Mg6SeTe5 (space group R3), +3% biaxial strain in the (10-10) plane by DFT-r2SCAN -> lowest optical phonon at the zone centre (negative if imaginary) 44.57 cm⁻¹
Mg3Pd4Y (space group P4/mmm) by PET-OMAD-S (machine-learned potential) -> lowest optical phonon at the zone centre (negative if imaginary) 59.06 cm⁻¹
FeTa2V3 (space group R-3m) by DFT-HSE06 -> lowest optical phonon at the zone centre (negative if imaginary) 131.1 cm⁻¹
AlC2InZr4 (space group P-6m2) by PET-MAD-S 1.6 (machine-learned potential) -> lowest optical phonon at the zone centre (negative if imaginary) 62.00 cm⁻¹
OTaTi3 (space group Pm-3m) by LDA+U -> lowest optical phonon at the zone centre (negative if imaginary) 189.3 cm⁻¹
Sc3GaN4 (space group Cmmm), -1.5% biaxial strain in the (010) plane, other dimensions held by PET-OMAD-S (machine-learned potential) -> lowest optical phonon at the zone centre (negative if imaginary) 101.4 cm⁻¹
Pb2SeTe (space group P4/nmm), +1.6% biaxial strain in the (001) plane by HISS -> lowest optical phonon at the zone centre (negative if imaginary) -59.78 cm⁻¹
Co7Mn (space group Fm-3m) by MEAM (force field) -> lowest optical phonon at the zone centre (negative if imaginary) 134.9 cm⁻¹
V2Sn (space group I4/mmm), -1% biaxial strain in the (100) plane by GAM -> lowest optical phonon at the zone centre (negative if imaginary) 201.8 cm⁻¹
Ba2RuSe6Sr (space group I4/m) by DFT-PBEsol -> lowest optical phonon at the zone centre (negative if imaginary) -109.8 cm⁻¹
AuRhSe2 (space group R-3m) by PET-OMAD-S (machine-learned potential) -> lowest optical phonon at the zone centre (negative if imaginary) 67.94 cm⁻¹
As2Ga5InP4 (space group P3m1) by DFT-r2SCAN -> lowest optical phonon at the zone centre (negative if imaginary) 38.60 cm⁻¹
GaIn4PSb4 (space group R3m) by DFT-PBEsol -> lowest optical phonon at the zone centre (negative if imaginary) 25.65 cm⁻¹
CoCuPt8 (space group Cmmm) by DFT-PBEsol -> lowest optical phonon at the zone centre (negative if imaginary) 62.40 cm⁻¹
In2OSc4 (space group I4/mmm) by DFT-PBEsol -> lowest optical phonon at the zone centre (negative if imaginary) 87.02 cm⁻¹
Cl4NaOTa (space group C2) by MACE-MPA-0+D3(BJ) (machine-learned potential) -> lowest optical phonon at the zone centre (negative if imaginary) -60.02 cm⁻¹
Ga2Hf (space group Cmcm) by DFT-PBEsol -> lowest optical phonon at the zone centre (negative if imaginary) 73.76 cm⁻¹
SnTiTe4 (space group P2/m), at 1.5 GPa by HSE06+D3(BJ) -> lowest optical phonon at the zone centre (negative if imaginary) 50.37 cm⁻¹
chalcopyrite As2CdGe by SevenNet-0 (machine-learned potential) -> lowest optical phonon at the zone centre (negative if imaginary) 35.98 cm⁻¹
O7Si2SnZr (space group C2), on the lattice of SnZrGe2O7 by DFT-PBEsol -> lowest optical phonon at the zone centre (negative if imaginary) -38.35 cm⁻¹
NaLi2P (space group R3m) by DFT-HSE06 -> lowest optical phonon at the zone centre (negative if imaginary) 113.7 cm⁻¹
Hg3MgS2Te2 (space group Pm) by SG4 -> lowest optical phonon at the zone centre (negative if imaginary) 13.24 cm⁻¹
MoTa2V (space group Fm-3m) by DFT-PBEsol -> lowest optical phonon at the zone centre (negative if imaginary) 153.2 cm⁻¹
GaTiZr4 (space group P4/mmm) by MACE-MPA-0 (machine-learned potential) (remark: doubtful: it relaxed to a cell whose proportions differ from the given one's by over 8%) -> lowest optical phonon at the zone centre (negative if imaginary) 73.81 cm⁻¹